First-principles data

| Formula | Space group | Case | Functional | Remark | Result |
|---|---|---|---|---|---|
| SnTlFe<sub>6</sub> | P4/mmm | ferromagnetic (100) planes stacked antiferromagnetically | DFT-r2SCAN | - | magnetic moment per atom 0.0 Bohr magnetons per atom |
| Cd<sub>3</sub>MgSe<sub>2</sub>Te<sub>2</sub> | Cmm2 | - | DFT (LDA) | - | hole effective mass (harmonic mean over directions) 0.200 m_0 |
| SnLi<sub>2</sub>STe<sub>2</sub> | P3m1 | - | r2SCAN-L | - | DOS within ~0.2 eV of E<sub>F</sub> 0.443 states/eV per atom |
| Cu<sub>2</sub>Fe<sub>3</sub> | R-3m | - | EAM (force field) | not the ground state; without LO-TO splitting | ω<sub>max</sub>(Γ) 254 cm⁻¹ |
| AlAgRu3Mo3 | Pmm2 | - | DFT-r2SCAN | - | theoretical band gap 0.0 eV |
| AgYBaSe<sub>3</sub> | Cmcm | (001) in-plane biaxial strain of -2% | DFT-r2SCAN | - | maximum distance from Ag to its first-shell neighbors 2.619 Å; relative change in the (001) interplanar spacing 1.153 % |
| C<sub>7</sub>H<sub>8</sub>Cl<sub>2</sub>O<sub>4</sub> | C2 | at 2 GPa | r2SCAN+D3(BJ) | doubtful | electron effective mass 4.37 m_0 |
| lithium hydrogen selenide | P-1 | keeping the InHSe lattice | rev-vdW-DF2 | - | theoretical band gap 1.3 eV |